DFT results

compound	system	functional	remark	largest free energy barrier at 25 °C measured from the reactants or any preceding minimum [kJ/mol]
the aqueous cleavage of the Si-N bond of Si(OSiH3)(NH2)2-NHSiH3 (a cluster model of silicon oxynitride) by water (helped by H3PO4)	3 further explicit waters, etchant at 1 mol/L, an alternative to the lowest path found, associative path	ωB97M-V/C-PCM//B3LYP-D4	this method missed its lab check; ωB97M-V's Si-N barriers are far below those from measured etch rates	96.3